First-principles data

With harmonic transition-state theory on optB88-vdW//rev-vdW-DF2, we obtain for the conversion of adsorbed RhH(CO)2 and adsorbed hydrogen into adsorbed Rh(CO)2 and adsorbed H2 on Rh(111) (remark: the same calculation in rev-vdW-DF2 missed its lab check on barriers; the barrier may be too low, as DFT didn't follow the whole path) a log10 of the site-normalized forward rate constant in s⁻¹ at unit coverages, 200 °C of 4.9, a log10 of the site-normalized forward rate constant in s⁻¹ at unit coverages, 300 °C of 6.8, a log10 of the site-normalized forward rate constant in s⁻¹ at unit coverages, 400 °C of 8.2 and a log10 of the reverse rate constant in s⁻¹ at 300 °C, per site at unit coverages of 9.6.
Calculations on the H2S adsorption complex on OH-covered amorphous Al2O3, with 7.2 OH groups/nm² (coverage 0.90 per nm², intact) with HSE06-D3//r2SCAN+rVV10 (remark: not checked against measurements; one small patch, and a learned potential made the glass; the surface is metastable, as it has a lower form) yield a binding energy to the surface (negative if bound) of -0.65 eV.
With HSE06+D3(BJ)//r2SCAN+rVV10, we obtain for a single Rh adatom on Si(110), with one H on each top Si atom (including any reaction with the surface) (remark: the same calculation in r2SCAN+rVV10 missed its lab check; it reacts with the surface, and a lower structure may well be missing) a −E_ads, relative to the free atom (positive for stable adsorption) of 3.90 eV.
With HSE06-D3(BJ)//r2SCAN+rVV10, we obtain for the etch step CF4(g) → CF3 (on 1 O) + F (on 1 Ga and 1 Zn) (CF4 breaking its C-F bond) on bare amorphous InGaZnO4 (1.16 nm² cell) (remark: not checked against measurements; one patch of a glass that a learned potential made) a pre-reaction adsorption energy (negative = favorable) of -0.28 eV and a relative energy of the product (separated reactants = 0) of -1.57 eV.